- β-gallium(III) oxide, Na atom occupying a Ga lattice site, 4i Wyckoff site, 6 O neighbours, mean distance 1.99 Å: DFT-HSE06 nearest-neighbour Na–O distance, charge state -2 2.11 Å, Δr(Na) from the lattice site, q = -2 0.03 Å